DFT results

A C atom (bonded to 3 H and C; the higher in binding energy of 2 such; one of 2 alike) of gaseous N,N'-diisopropylformamidine (HiPr-fmd) (isolated molecule) was studied in PBEsol ΔSCF on r²SCAN+rVV10 geometries, where its C 1s binding energy (referenced to the vacuum level, calibrated to one measured line) equals 290.26 eV and its C 1s chemical shift referenced to the carbon atom bonded to 4 H in the free CH4 molecule equals -0.58 eV. Within PBEsol ΔSCF on r²SCAN+rVV10 geometries, a Cl atom (bonded to 2 Zr of the surface) of reacted SiHCl3 (split into Cl2HSi (on O and Zr) and Cl (on Zr)) on bare monoclinic-phase ZrO2 (-111) substrate (coverage 0.75 per nm²) (remark: its lab check passed, but had no case like this; other products may be lower) is found to have a BE(Cl 2p3/2) relative to E_vac of the surface prior to adsorption (single-line experimental calibration) of 203.40 eV. Within r²SCAN ΔSCF, the V(As)-H(i) complex in gallium monoarsenide (GaAs) (charge +2, atom: As with 4 Ga at 2.40 to 2.50 Å, 4.0 Å from the defect) (remark: such values missed their lab check; one k-point can split like atoms by about 0.3 eV) is found to have an As 3d BE shift vs. pristine crystal of 0.60 eV, an As 3d BE shift due to initial-state effects, relative to the perfect lattice of 0.62 eV and a final-state contribution to the As 3d core-level shift relative to the perfect crystal of -0.02 eV. Migration of the Al interstitial in indium monophosphide (InP) (path: the lowest for long-range travel, charge +3) was studied in r²SCAN (remark: this method missed its lab check), where its migration energy E_m at ΔV/V_0 = -1.5% (hydrostatic) equals 1.598 eV, its migration energy E_m at ΔV/V_0 = +1.5% (hydrostatic) equals 1.679 eV, its migration energy at -1% strain under uniaxial stress along [110], most favorable orientation equals 1.602 eV and its migration energy at +1% strain under uniaxial stress along [110], most favorable orientation equals 1.621 eV. Within rev-vdW-DF2, a substitutional B atom in the top layer of Cu(111) is found to have a z(B) − z(top atoms of clean surface) of -0.43 angstrom, a B displacement from the ideal lattice site of 0.60 angstrom, a B–Cu NN distance of 2.13 angstrom, a Bader net atomic charge Q(B) of -0.25 e and a maximum host-atom displacement of 0.25 angstrom. Within r²SCAN+rVV10, SiHMe3 adsorbed on a free monolayer of MoS2, with one top S in 16 missing (coverage 0.72 per nm², intact) is found to have a q_ads (Bader, net) of -0.01 e and a change in vacuum level on adsorption of -0.18 eV. Within a mean-field microkinetic model on r²SCAN+rVV10//rev-vdW-DF2 (worse than guessing on published processes), thermal ALD, film: Mo3Si, starting surface: Mo3Si(110), Si-terminated, pulse sequence: MoOCl4, SiH4 (doses: 10 Pa for 2 s then 100 Pa for 10 s, with 5 s purges) (remark: this model missed its lab check; some by-products' volatility is assumed; saturation is unsure, as dense layers rebuild the surface; no growth of Mo3Si, with solid SiO2 favoured; that may be false, as this functional puts deposition too far uphill; the amount may depend on the film's assumed reach) is found to have a net per-cycle Mo growth at 300 °C of 0.00 atoms/nm² and a net per-cycle Si growth at 300 °C of 0.00 atoms/nm². Within ωB97M-V//ωB97X-D3(BJ), the gas-phase dissociation CF3C≡CF → CF3CC + F (parent molecule: tetrafluoropropyne) (remark: not checked against measurements) is found to have a bond dissociation energy (BDE) at 0 K of 5.82 eV. the pre-reaction complex of the gas-phase protolysis BCl3 + HN(CH3)2 → BCl2N(CH3)2 + HCl (singlet) was studied in ωB97X-D3(BJ), where its r(H–Cl) for the bond made in the reaction equals 2.81 angstrom and its MBO of the H–Cl bond that forms in the reaction equals 0.00. Within HSE, Tb-doped monoclinic ZrO2 (P21/c) with Tb on 6.25% of cation sites and charge-compensating vacancies on 1.56% of O sites (stress-free, one quasi-random Zr30Tb2O63 cell) (remark: not checked against measurements) is found to have a pseudocubic short-axis length of 5.185 angstrom, an intermediate pseudocubic lattice parameter of 5.208 angstrom and a longest edge of the pseudocubic cell of 5.348 angstrom. a single gas-phase pair of neutral F and Lu atoms (lowest electronic state found, classical scattering by the repulsive part of the potential, by centre-of-mass energy) was studied in scalar-relativistic PBE0 (remark: not checked against measurements), where its transport cross-section σ_tr at E = 100 eV equals 2.88 Å², its transport cross-section σ_tr at E = 300 eV equals 1.78 Å², its transport cross-section σ_tr at E = 1000 eV equals 0.948 Å² and its transport cross-section σ_tr at E = 3000 eV equals 0.468 Å². Within optB88-vdW//rev-vdW-DF2, CH3NH* → CH2NH* + H* on the Si-terminated tetragonal MoSi2(112) surface (remark: not checked against measurements) is found to have a ΔE of reaction with adsorbates at infinite separation of 0.27 eV. The reaction Si-CH3 + HBr → Si-Br + CH4 of one molecule with one Si-CH3 bond in organosilicate glass (SiCOH) with two methyl groups to three Si (modelled as Si27C18O45H54) (at one 1.85 Å bond picked for a low product, with the attacked Si bonded to 3 O and 1 C, and the leaving C to 3 H and 1 Si at angles of 111°, 111° and 111° to the bond) was studied in transition-state theory on r²SCAN+rVV10 (remark: not checked against measurements; the glass is a bond-switching model; no tunnelling or back reaction), where its log10 of the frequency factor in s⁻¹ at 25 °C, zero-point term included equals 12.1, its log10 of the rate constant in s⁻¹ from the pre-reaction complex at 400 °C equals 0.3, its log10 per-bond rate (s⁻¹, equilibrated with 1 bar of gas, 400 °C) equals -6.6, its log10 of the frequency factor in s⁻¹ at 400 °C, zero-point term included equals 12.4, its log10 of the rate constant in s⁻¹ from the pre-reaction complex at 900 °C equals 5.5 and its log10 per-bond rate (s⁻¹, equilibrated with 1 bar of gas, 900 °C) equals -1.4. V_O in a-In-Ga-Zn-O (In:Ga:Zn = 1:3:6) (154-atom sample no. 4) was studied in HSE06 + transition-state theory with r²SCAN prefactors (remark: a learned potential made the glass; not checked against measurements; corrected for the glass's own relaxation), where its log10 of the effective defect diffusivity in cm²/s at 100 °C, Fermi level at the conduction band minimum, including trapping at charge 0 equals -17.8, its log10 of the effective defect diffusivity in cm²/s at 200 °C, Fermi level at the conduction band minimum, including trapping at charge 0 equals -14.2, its log10 of the effective defect diffusivity in cm²/s at 300 °C, Fermi level at the conduction band minimum, including trapping at charge 0 equals -11.9 and its log10 of the effective defect diffusivity in cm²/s at 400 °C, Fermi level at the conduction band minimum, including trapping at charge 0 equals -10.2. gaseous RhHCl (name: chlorohydridorhodium) was studied in binary-encounter-Bethe (BEB) theory on Hartree-Fock orbitals with an ωB97M-V threshold (remark: not checked against measurements; Hartree-Fock's electronic state may differ from DFT's), where its peak electron-impact total ionization cross section (TICS) equals 9.29 Å² and its electron energy E_max at peak ionization cross section equals 74 eV. Within r²SCAN, a freestanding 0.75 nm (100) film of ruthenium monoaluminide (RuAl) [Pm-3m, No. 221] (5 atomic layers, both faces Al-terminated, 300 K, current along [011]) (remark: not checked against measurements) is found to have a Sharvin conductance per unit width of 4.58 G₀/nm, a ballistic Landauer conductance per cross-sectional area G/A of 0.476 ×10¹⁵ S/m², a ballistic conductance per unit area relative to bulk of 0.349 and a bulk-normalized conductivity (CRTA, same τ as bulk) of 0.454. the gas-phase reaction ZrCl(OMe)3 → ZrCl(OMe)2 + OMe was studied in PBE0-D3(BJ), where its length of the Zr-O bond to the dissociating ligand before dissociation equals 1.906 angstrom, its total Mayer-Wiberg bond order to the leaving ligand equals 1.01, its relaxed force constant of the dissociating bond equals 403 N/m, its atoms-in-molecules (AIM) charge on the leaving ligand in the reactant equals -0.63 e and its electronic dissociation energy to frozen fragments equals 501 kJ/mol. A vanadium dopant on a Ta site in B-ditantalum pentoxide [C2/c, No. 15] was studied in DD-RSH-CAM, where its d_min(V–O), q = -2 equals 1.89 angstrom, its Δr(V) from the lattice site, q = -2 equals 0.10 angstrom, its d_min(V–O), q = -3 equals 2.01 angstrom and its Δr(V) from the lattice site, q = -3 equals 0.12 angstrom. Within transition-state theory on rev-vdW-DF2//r²SCAN+rVV10 (no better than guessing on published processes), the initial uptake of MoCl5 with no inhibitor on wurtzite CoO(0001) with 5.7 bridging OH per nm² (a model of cobalt's native oxide) versus amorphous SiO2 with 4.1 OH per nm² (precursor at 10 Pa) (remark: this method missed its lab check on sticking probabilities; first steps on ideal surfaces, not a film's selectivity; one patch of a glass that a learned potential made; the slab has a lower form; this approach missed its lab check on selectivity; this method nearly closes the oxide's gap; uptake on SiO2 may be too low; uptake on oxidised Co may be too high) is found to have a log₁₀(r(oxidised Co)/r(SiO2)), T = 250 °C of 2.0, a log₁₀(r(oxidised Co)/r(SiO2)), T = 400 °C of 2.5 and a log₁₀(r(oxidised Co)/r(SiO2)), T = 550 °C of 2.8. a substitutional fluorine impurity (F_O) in an amorphous oxide of In and Zn in the atomic ratio 1:1 (at an O site originally bonded to In at 2.08 Å, In at 2.12 Å, In at 2.15 Å, Fermi level at the conduction band minimum, against ½F2 and ½O2) was studied in HSE (remark: a learned potential made the glass; not checked against measurements; one site in one model; may include the glass's own relaxation), where its formation energy at charge +1 equals -1.32 eV. The Cu(Ti) defect in rutile titanium(IV) oxide [P4_2/mnm, No. 136] (charge -2, spin 1/2, about C2h symmetry, nucleus: Cu with 6 O at 1.97 to 2.10 Å, part of the defect and with the most spin) was studied in PBEsol on HSE06 geometries (remark: transition-metal guests' couplings missed their lab check; much of the isotropic part may be the PAW potential's error; the orbital term is left out, and may be large), where its copper-63 isotropic hyperfine parameter equals -143 MHz. The Gd(Si) defect in zircon (ZrSiO4) was studied in r²SCAN with HSE06 band edges + a polaron self-interaction correction (remark: the host's gap may be too narrow; the carriers probably lie mostly on the host's atoms; this method missed its lab check; 4f levels left out), where its acceptor ionization energy (0/-1) equals 2.07 eV and its (0/-1) charge transition level below the CBM equals 4.38 eV. Within rev-vdW-DF2, the reaction Mo(CH3NCH2)(N(CH3)2)* → Mo(N(CH3)2)* + CH3NCH2* on Mo(110) (remark: this method missed its lab check) is found to have an activation barrier relative to the adsorbed reactant of 0.98 eV. Within r²SCAN-D4//ωB97X-D3(BJ), electron-attachment-induced CO loss from gas-phase IrH(CO)2 giving IrH(CO)⁻ (remark: not checked against measurements; includes a large, rough spin-orbit shift) is found to have a 0 K thermochemical threshold energy of 0.36 eV. the CH3 adsorbate on a Sc/Si-terminated ScSi(010) slab (bulk axes c < a < b) was studied in rev-vdW-DF2 (remark: the program warned about an electronic state), where its nearest-neighbour C_ads–Sc_surf distance equals 2.44 angstrom and its largest C-H bond length inside the adsorbate equals 1.12 angstrom. Within r²SCAN with HSE06 band edges, Y on Cd's site in zinc-blende CdS [F-43m] (remark: a further charge may be stable; this method missed its lab check) is found to have a q_max (stable charge states) of 1 e and a lowest thermodynamically stable charge state of 0.00 e. the gas-phase dissociation BCl(NMe3)⁺ → BCl + NMe3⁺ was studied in ωB97M-V//ωB97X-D3(BJ) (remark: not checked against measurements), where its energy change on dissociation at 0 K equals 2.18 eV. columbium (Nb) [Im-3m, No. 229] (in tension along [110], other stresses relaxed) was studied in GGA-PBEsol (remark: past the first instability in r2SCAN), where its tensile stress (true) at 30% extension equals 28.9 GPa, its tensile stress (true) at 32.5% extension equals 29.4 GPa, its tensile stress (true) at 35% extension equals 29.8 GPa, its tensile stress (true) at 37.5% extension equals 30.1 GPa, its tensile stress (true) at 40% extension equals 30.1 GPa and its tensile stress (true) at 42.5% extension equals 29.9 GPa. Within rev-vdW-DF2//r²SCAN+rVV10, the reaction SiHCl3 → SiHCl2* + Cl* (opening one of the surface's Si-Ge bonds) on (2×1)-reconstructed Si0.5Ge0.5(100) with each dimer atom capped by one Cl (1.22 nm² cell) (remark: not checked against measurements; one random arrangement of the alloy) is found to have a ΔE_rxn (separated reactants → adsorbed products) of 1.20 eV. Within r²SCAN+rVV10, o-Hf0.5Zr0.5O2 (Pca2₁, polar) ((101) film at 0% biaxial strain, one quasi-random Hf16Zr16O64 cell) (remark: not checked against measurements) is found to have a calculated E_gap of 4.6 eV. Within HSE06 on r²SCAN geometries, a Zn atom (bonded to 5 O; 2.51 Å from the defect) at interstitial H (charge -1; as a hydroxyl; nearest metals Zn at 2.4 Å, Zn at 2.4 Å, Zn at 2.5 Å, In at 2.8 Å and In at 2.9 Å) in amorphous In-Ga-Zn oxide (In:Ga:Zn = 3:1:2) (remark: such values missed their lab check; a learned potential made the glass; metals trap two of the electrons, and in HSE06 such forms are almost never as stable as charge +1) is found to have a ⁶⁷Zn quadrupolar coupling constant C_Q of 17.3 MHz. Within rev-vdW-DF2, the reaction CH3O* → HCHO* + H* on Ru(10-11) (remark: not checked against measurements) is found to have a ΔE of reaction with adsorbates at infinite separation of -0.35 eV.